Computed values

r2SCAN gives Sc3Y2Ga2N7 (space group R3m, rhombohedral) (at 6 GPa) a V/N of 11.4 Å³/atom.
r2SCAN gives MnRhTe (space group F-43m, cubic) an elastic stiffness constant C12 of 97.97 GPa, an elastic stiffness constant C44 of 33.65 GPa, a highest spin magnetic moment among all atomic sites of 4.066 μ_B, a polycrystalline Poisson's ratio ν (Hill average) of 0.382, a polycrystalline longitudinal sound velocity of 4.318 km s⁻¹ and a S-wave velocity of the polycrystalline material of 1.889 km s⁻¹.
r2SCAN gives Sn3GeO8 (space group Pmmm, orthorhombic) (+0.5% biaxial strain in the (010) plane) an electron effective mass m* of 0.21 m_0.
PBEsol gives Mg2Pb5S5Se2 (space group Cm) an electron effective mass m* of 0.23 m_0.